With DD-PBE0 on HSE06 geometries, we obtain for the complex formed by a Si-on-C antisite defect and a H interstitial in 4H-silicon carbide (4H polytype, charge 0, spin 1/2, on the hexagonal site of C, about Cs symmetry, nucleus: Si with 3 C at 1.85 to 1.88 Å and 1 Si at 2.19 Å, 3.81 Å from the atom with the most spin) (remark: this charge is never the stable one) a spin density integrated over the atom's Voronoi cell of 0.135 electrons.

Calculations on the complex formed by a substitutional B impurity and a Fe interstitial in diamond cubic silicon (Fd3̄m) (charge 0, spin 3/2, about C3v symmetry, nucleus: Si with 4 Si at 2.35 to 2.36 Å, 4.62 Å from the atom with the most spin, mean of 3 alike) with DD-PBE0 on HSE06 geometries yield a spin density integrated over the atom's Voronoi cell of 0.010 electrons.

Calculations on Mo on Hf's site in monoclinic HfO2 (P21/c) (charge +1, spin 1/2, about C1 symmetry, nucleus: Hf with 7 O at 2.03 to 2.24 Å, 3.29 Å from the atom with the most spin) with PBEsol on HSE06 geometries yield a spin density integrated over the atom's Voronoi cell of 0.002 electrons.

With HSE06, we obtain for the complex formed by B incorporated on the Si sublattice and a vacancy on the N sublattice in β-silicon nitride (charge +1, spin 1/2, on the N site with 3 Si at a mean 1.73 Å, about Cs symmetry, nucleus: Si with 3 N at 1.69 to 1.70 Å, with the most spin, mean of 2 alike) (remark: this charge is never the stable one) a spin density integrated over the atom's Voronoi cell of 0.306 electrons, a site-projected net spin of s character (PAW sphere) of 0.025 electrons, a p-projected spin magnetization within the atom's PAW sphere of 0.066 electrons and a d-orbital spin population in the atom's PAW sphere of 0.015 electrons.

Calculations on the complex formed by a vacancy on the Al sublattice and a vacancy on the N sublattice in wurtzite aluminum nitride (P6₃mc) (charge +1, spin 1/2, about C1 symmetry, nucleus: N with 3 Al at 1.79 to 1.82 Å, 3.4 Å from the atom with the most spin) with r2SCAN on HSE06 geometries yield a spin density integrated over the atom's Voronoi cell of 0.076 electrons.

With PBEsol on HSE06 geometries, we obtain for Al incorporated on the Sn sublattice in rutile tin dioxide (charge 0, spin 1/2, about C2v symmetry, nucleus: Sn with 6 O at 2.06 to 2.11 Å, 4.8 Å from the atom with the most spin) a spin density integrated over the atom's Voronoi cell of -0.001 electrons.

Calculations on Cu incorporated on the Si sublattice in alpha-quartz silica (P3₂21) (charge -2, spin 1/2, about C2 symmetry, nucleus: Si with 4 O at 1.56 to 1.65 Å, 3.12 Å from the atom with the most spin, mean of 2 alike) with PBEsol on HSE06 geometries yield a spin density integrated over the atom's Voronoi cell of 0.005 electrons.

Calculations on C on O's site in alpha-Al2O3 (R-3c) (charge +1, spin 1/2, about C1 symmetry, nucleus: C with 1 O at 1.56 Å and 3 Al at 1.94 to 2.06 Å, part of the defect and with the most spin) with r2SCAN on HSE06 geometries (remark: this charge is never the stable one) yield a spin density integrated over the atom's Voronoi cell of 0.675 electrons.

Calculations on a vacancy on the P sublattice in zinc blende indium phosphide (charge +2, spin 1/2, about C3v symmetry, nucleus: P with 4 In at 2.51 to 2.59 Å, 2.51 Å from the atom with the most spin, mean of 6 alike) with PBEsol on HSE06 geometries (remark: this charge is never the stable one) yield a spin density integrated over the atom's Voronoi cell of 0.016 electrons.

With r2SCAN on HSE06 geometries, we obtain for Cr incorporated on the In sublattice in c-indium oxide (charge 0, spin 3/2, on the In site with 6 O at a mean 2.18 Å, about S6 symmetry, nucleus: Cr with 6 O at 2.05 Å, part of the defect and with the most spin) a spin density integrated over the atom's Voronoi cell of 2.874 electrons.

With r2SCAN on HSE06 geometries, we obtain for the complex formed by Cu incorporated on the Zn sublattice and a H interstitial in B4 zinc oxide (charge +1, spin 1/2, about Cs symmetry, nucleus: Cu with 3 O at 1.84 to 1.90 Å and 1 H at 1.99 Å, part of the defect and with the most spin) a spin density integrated over the atom's Voronoi cell of 0.597 electrons.

With DD-PBE0 on HSE06 geometries, we obtain for a vacancy on the In sublattice in InGaZnO₄ (IGZO) (P2/m) (Ga and Zn ordered in rows, charge -2, spin 1/2, on the In site with 6 O at a mean 2.19 Å, about Cs symmetry, nucleus: In with 6 O at 2.13 to 2.23 Å, 5.07 Å from the atom with the most spin, mean of 2 alike) a spin density integrated over the atom's Voronoi cell of 0.000 electrons.

Calculations on the complex formed by N incorporated on the As sublattice and a vacancy on the Ga sublattice in zinc blende gallium arsenide (charge -1, spin 1, about Cs symmetry, nucleus: Ga with 4 As at 2.44 to 2.47 Å, 2.44 Å from the atom with the most spin, mean of 2 alike) with PBEsol on HSE06 geometries yield a spin density integrated over the atom's Voronoi cell of 0.015 electrons.

Calculations on a vacancy of Ge in zinc-blende SiGe (F-43m) (an ordered alloy, charge -1, spin 1/2, about Cs symmetry, nucleus: Si with 3 Ge at 2.42 to 2.47 Å, 3.33 Å from the atom with the most spin) with DD-PBE0 on HSE06 geometries (remark: a lower, rearranged state exists; the state is in doubt; the ground state is unsure) yield a spin density integrated over the atom's Voronoi cell of 0.185 electrons.

With HSE06, we obtain for Cu incorporated on the Hf sublattice in ordered Hf₀.₅Zr₀.₅O₂ (Pc) (polar orthorhombic phase, Hf and Zr in alternate (001) planes, charge -2, spin 1/2, about C1 symmetry, nucleus: Zr with 7 O at 2.02 to 2.37 Å, 3.62 Å from the atom with the most spin) a spin density integrated over the atom's Voronoi cell of 0.002 electrons and a d-orbital spin population in the atom's PAW sphere of 0.001 electrons.

Calculations on a vacancy of Ga in zinc-blende GaP (F-43m) (charge 0, spin 3/2, about Td symmetry, nucleus: Ga with 4 P at 2.36 to 2.37 Å, 5.98 Å from the atom with the most spin, mean of 12 alike) with HSE06 yield a spin density integrated over the atom's Voronoi cell of 0.006 electrons, a p-projected spin magnetization within the atom's PAW sphere of 0.005 electrons and a d-orbital spin population in the atom's PAW sphere of 0.002 electrons.